Task: estimate the LAK ΔSCF on r2SCAN geometries result for a Zn atom (with a share of the trapped electrons; neighbours O at 1.99, 2.03 and 2.12 Å; nearest metal Ga at 2.46 Å; 4.63 Å from the defect) at interstitial H (charge -1; as a hydroxyl; nearest metals In at 2.6 Å, In at 2.6 Å, Ga at 2.7 Å, Ga at 2.8 Å and In at 2.8 Å) in InGaZnO4 in a low-density amorphous state at 5.24 g/cm³ (remark: not checked against measurements; a learned potential made the glass; metals trap two of the electrons, and in HSE06 such forms are almost never as stable as charge +1; without the cell's charged background, about 0.2 eV higher per unit of positive charge).
Answer: Zn 2p core-level binding energy shift relative to the Zn average in the defect-free film -0.07 eV

Task: estimate the LAK ΔSCF on r2SCAN geometries result for a Zn atom (neighbours O at 1.85, 1.90 and 1.92 Å; nearest metal Zn at 2.72 Å; 1.73 Å from the defect) at an O vacancy (charge +2; the missing O was bonded to 2 In and 2 Zn; nearest metals Zn at 1.7 Å, In at 2.6 Å, Ga at 3.0 Å, Zn at 3.1 Å and Zn at 3.2 Å) in non-crystalline In–Ga–Zn oxide with [In]:[Ga]:[Zn] = 1:1:2 (remark: not checked against measurements; a learned potential made the glass; includes a lasting rearrangement of the glass; without the cell's charged background, about 0.2 eV higher per unit of positive charge).
Answer: Zn 2p core-level binding energy shift relative to the Zn average in the defect-free film 0.86 eV

Task: estimate the r2SCAN ΔSCF result for a Zn atom (neighbours O at 1.90, 1.95, 2.03 and 2.13 Å; nearest metal Zn at 2.71 Å; 2.55 Å from the defect) at interstitial H (charge +1; as a hydroxyl; nearest metals Zn at 2.5 Å, Zn at 2.5 Å, Zn at 2.6 Å, Zn at 2.6 Å and Zn at 2.6 Å) in a-In-Zn-O (cation ratio In:Zn = 1:3) (remark: not checked against measurements; a learned potential made the glass; includes a lasting rearrangement of the glass; without the cell's charged background, about 0.2 eV higher per unit of positive charge).
Answer: Zn 2p core-level binding energy shift relative to the Zn average in the defect-free film 0.46 eV

Q: What does r2SCAN ΔSCF give for a defect pair of sulfur replacing oxygen and lithium in an interstitial position in ZnO (zinc oxide) (charge +1, atom: Zn with 3 O at 1.90 to 2.03 Å, 1 S at 2.27 Å and 1 Li at 2.45 Å, 2.3 Å from the defect) (remark: such values missed their lab check, which had only other elements)?
A: The ΔBE(Zn 2p) vs. defect-free bulk is 0.86 eV, the initial-state component of the zinc 2p XPS chemical shift, referenced to the defect-free host is 1.25 eV and the final-state relaxation contribution to the Zn 2p BE shift from the perfect-lattice value is -0.39 eV.